Simulation summary

[r2SCAN+rVV10] MnAsSe4 (C2/m): logarithmic volume derivative of the magnetic moment = 0.32, bulk modulus (K) = 30.3 GPa
[r2SCAN meta-GGA] Ce2C2Cl (C2/c): logarithmic volume derivative of the magnetic moment = 0.90, bulk modulus (K) = 54.8 GPa
[r2SCAN meta-GGA] Zn3Cu2Ti (P4/mmm): logarithmic volume derivative of the magnetic moment = 0.77, bulk modulus (K) = 127 GPa
[r2SCAN meta-GGA] Co3FeLa2 (Cmcm): logarithmic volume derivative of the magnetic moment = 0.83, bulk modulus (K) = 67.0 GPa
[r2SCAN meta-GGA] Sc7Ag2Te2 (Imm2): logarithmic volume derivative of the magnetic moment = 1.79, bulk modulus (K) = 72.3 GPa
[r2SCAN meta-GGA] RhCoCaP2 (I-4m2): logarithmic volume derivative of the magnetic moment = 2.19, bulk modulus (K) = 118 GPa
[r2SCAN+rVV10] Ta3Te2Se4 (P3m1): logarithmic volume derivative of the magnetic moment = 0.43, bulk modulus (K) = 30.9 GPa
[r2SCAN meta-GGA] Ga4Cu3MnY2 (P-4m2): logarithmic volume derivative of the magnetic moment = 0.50, bulk modulus (K) = 96.9 GPa
[r2SCAN meta-GGA] Co4Ir (Imma): logarithmic volume derivative of the magnetic moment = 0.43, bulk modulus (K) = 244 GPa
[r2SCAN meta-GGA] Au2Ti (I4/mmm): logarithmic volume derivative of the magnetic moment = 2.03, bulk modulus (K) = 161 GPa
[r2SCAN meta-GGA] Zr2Ru4Ga3 (C2/m): logarithmic volume derivative of the magnetic moment = 4.46, bulk modulus (K) = 189 GPa
[r2SCAN meta-GGA] Au4V (I4/m): logarithmic volume derivative of the magnetic moment = 0.72, bulk modulus (K) = 145 GPa
[r2SCAN meta-GGA] Mn4NbP2 (P4_2/mnm): logarithmic volume derivative of the magnetic moment = 2.47, bulk modulus (K) = 152 GPa
[r2SCAN meta-GGA] V3Mo2Al (P4/mmm): logarithmic volume derivative of the magnetic moment = 4.86, bulk modulus (K) = 176 GPa
[r2SCAN meta-GGA] IrScBa2O6 (Fm-3m): logarithmic volume derivative of the magnetic moment = 0.10, bulk modulus (K) = 164 GPa
[r2SCAN meta-GGA] V2Ir3Ga (P4/mmm): logarithmic volume derivative of the magnetic moment = 5.90, bulk modulus (K) = 256 GPa
[r2SCAN meta-GGA] Y3AgAl (Cmcm): logarithmic volume derivative of the magnetic moment = -0.71, bulk modulus (K) = 58.0 GPa
[r2SCAN meta-GGA] Mn4NbHf (F-43m): logarithmic volume derivative of the magnetic moment = 1.71, bulk modulus (K) = 85.8 GPa
[r2SCAN meta-GGA] IrGdGe (Pnma): logarithmic volume derivative of the magnetic moment = 0.01, bulk modulus (K) = 138 GPa
[r2SCAN meta-GGA] Ga6Fe6Mn (Immm): logarithmic volume derivative of the magnetic moment = 0.78, bulk modulus (K) = 127 GPa
[r2SCAN meta-GGA] BaAg7F12 (Im-3): logarithmic volume derivative of the magnetic moment = 0.11, bulk modulus (K) = 78.1 GPa
[r2SCAN meta-GGA] Ta6MnRu5 (Immm): logarithmic volume derivative of the magnetic moment = 3.55, bulk modulus (K) = 253 GPa
[r2SCAN meta-GGA] Mn3Si4 (I4/mmm): logarithmic volume derivative of the magnetic moment = 2.72, bulk modulus (K) = 232 GPa
[r2SCAN meta-GGA] Y3La (Cmmm): logarithmic volume derivative of the magnetic moment = 5.83, bulk modulus (K) = 28.7 GPa
[r2SCAN meta-GGA] ZrAg4F10 (I4/m): logarithmic volume derivative of the magnetic moment = 0.11, bulk modulus (K) = 87.6 GPa
[r2SCAN meta-GGA] GaMnSc (Imma): logarithmic volume derivative of the magnetic moment = 0.83, bulk modulus (K) = 81.9 GPa
[r2SCAN meta-GGA] IrFe3 (Immm): logarithmic volume derivative of the magnetic moment = 0.49, bulk modulus (K) = 212 GPa
[r2SCAN meta-GGA] SnAlSc6 (P4/mmm): logarithmic volume derivative of the magnetic moment = 0.45, bulk modulus (K) = 67.3 GPa
[r2SCAN meta-GGA] Co7Fe (Cmmm): logarithmic volume derivative of the magnetic moment = 0.42, bulk modulus (K) = 208 GPa
[r2SCAN meta-GGA] NiMg3La4 (P4/mmm): logarithmic volume derivative of the magnetic moment = 1.87, bulk modulus (K) = 39.6 GPa
[r2SCAN meta-GGA] PtCuSbO6 (P-31c): logarithmic volume derivative of the magnetic moment = 0.05, bulk modulus (K) = 145 GPa
[r2SCAN+U] Sr6Ti3MoO14 (Pmm2): logarithmic volume derivative of the magnetic moment = 0.63, bulk modulus (K) = 154 GPa